First-principles data

BiScTe3 (R3m) by r²SCANh -> theoretical band-gap energy 1.64 eV
Zr4AgN2 (Cmcm) by DFT (r2SCAN) -> theoretical band-gap energy 0.00 eV
Ca4ZnO5 (C2/m) by DFT (r2SCAN) -> theoretical band-gap energy 4.01 eV
Pb7MgTi8O24 (Pm-3m) by hybrid DFT (HSE06) -> theoretical band-gap energy 2.71 eV